Calculated properties

At the r²SCAN level, an O atom (bonded to 2 In and 2 Zn; 3.23 Å from the defect) at an O vacancy (charge 0; the missing O was bonded to 1 In, 2 Ga and 1 Zn; nearest metals Ga at 1.5 Å, Zn at 1.7 Å, Ga at 2.4 Å, In at 2.5 Å and In at 3.5 Å) in a-InGaZnO₄ obtained at a quenching rate of 270 K ps⁻¹ (remark: not checked against measurements; a learned potential made the glass; with the core hole its sign may differ) shows an initial-state O 1s core-level binding energy shift relative to the O average in the defect-free film of -0.05 eV and an O 1s binding energy shift in the initial-state approximation, relative to the same atom without the defect of -0.09 eV.
According to r²SCAN, an O atom (bonded to 1 Ga and 3 Zn; 3.31 Å from the defect) at an O vacancy (charge +2; the missing O was bonded to 1 In and 3 Zn; nearest metals Zn at 2.4 Å, Zn at 2.4 Å, Zn at 2.4 Å, In at 2.6 Å and Zn at 3.1 Å) in amorphous In-Ga-Zn oxide (In:Ga:Zn = 1:1:4) (remark: not checked against measurements; a learned potential made the glass; includes a lasting rearrangement of the glass; without the cell's charged background, about 0.2 eV higher per unit of positive charge; with the core hole its sign may differ) has an initial-state O 1s core-level binding energy shift relative to the O average in the defect-free film of 0.62 eV and an O 1s binding energy shift in the initial-state approximation, relative to the same atom without the defect of -0.02 eV.
According to r²SCAN, an O atom (bonded to 1 In and 2 Ga; 3.92 Å from the defect) at an O vacancy holding one H (charge -1; as H on metal; the missing O was bonded to 2 In and 1 Zn; nearest metals In at 1.6 Å, In at 2.1 Å, In at 2.2 Å, Zn at 2.6 Å and Zn at 3.1 Å) in amorphous In-Ga-Zn-O (In:Ga:Zn = 3:1:1) (remark: not checked against measurements; a learned potential made the glass; it may ionize in a larger cell; metals trap two of the electrons, and in HSE06 such forms are almost never as stable as charge +1; without the cell's charged background, about 0.2 eV higher per unit of positive charge; with the core hole its sign may differ) has an initial-state O 1s core-level binding energy shift relative to the O average in the defect-free film of -0.41 eV and an O 1s binding energy shift in the initial-state approximation, relative to the same atom without the defect of -0.14 eV.
At the r²SCAN level, an O atom (bonded to 3 Ga; 2.66 Å from the defect) at an O vacancy holding one H (charge -1; as H on metal; the missing O was bonded to 2 In and 1 Ga; nearest metals In at 1.8 Å, In at 2.1 Å, Ga at 2.1 Å, In at 3.7 Å and Ga at 3.7 Å) in amorphous indium gallium oxide with an atomic In:Ga ratio of 1:1 (remark: not checked against measurements; a learned potential made the glass; metals trap two of the electrons, and in HSE06 such forms are almost never as stable as charge +1; without the cell's charged background, about 0.2 eV higher per unit of positive charge; with the core hole its sign may differ) shows an initial-state O 1s core-level binding energy shift relative to the O average in the defect-free film of 0.09 eV and an O 1s binding energy shift in the initial-state approximation, relative to the same atom without the defect of -0.06 eV.
At the r²SCAN level, an O atom (bonded to 4 In; 3.03 Å from the defect) at an O vacancy holding one H (charge +1; as H on metal; the missing O was bonded to 3 In; nearest metals In at 1.8 Å, In at 2.2 Å, In at 2.3 Å, In at 3.2 Å and In at 3.6 Å) in amorphous In-Ga-Zn oxide (In:Ga:Zn = 10:1:1) (remark: not checked against measurements; a learned potential made the glass; without the cell's charged background, about 0.2 eV higher per unit of positive charge; with the core hole its sign may differ) shows an initial-state O 1s core-level binding energy shift relative to the O average in the defect-free film of 0.21 eV and an O 1s binding energy shift in the initial-state approximation, relative to the same atom without the defect of 0.15 eV.
According to r²SCAN, an O atom (bonded to 1 Ga and 2 Zn; 3.24 Å from the defect) at an O vacancy (charge +2; the missing O was bonded to 1 In, 2 Ga and 1 Zn; nearest metals Zn at 2.3 Å, In at 2.6 Å, Ga at 2.8 Å, Ga at 2.9 Å and Ga at 3.1 Å) in amorphous In-Ga-Zn oxide (In:Ga:Zn = 1:3:6) (remark: not checked against measurements; a learned potential made the glass; without the cell's charged background, about 0.2 eV higher per unit of positive charge; with the core hole its sign may differ) has an initial-state O 1s core-level binding energy shift relative to the O average in the defect-free film of 0.18 eV and an O 1s binding energy shift in the initial-state approximation, relative to the same atom without the defect of 0.19 eV.
At the r²SCAN level, an O atom (bonded to 3 Ga; 2.82 Å from the defect) at an O vacancy holding one H (charge +1; as H on metal; the missing O was bonded to 2 Ga and 1 Zn; nearest metals Ga at 1.7 Å, Zn at 1.9 Å, Ga at 2.1 Å, Ga at 2.9 Å and In at 3.5 Å) in amorphous In-Ga-Zn-O (In:Ga:Zn = 1:3:2) (remark: not checked against measurements; a learned potential made the glass; without the cell's charged background, about 0.2 eV higher per unit of positive charge; with the core hole its sign may differ) shows an initial-state O 1s core-level binding energy shift relative to the O average in the defect-free film of 0.21 eV and an O 1s binding energy shift in the initial-state approximation, relative to the same atom without the defect of -0.15 eV.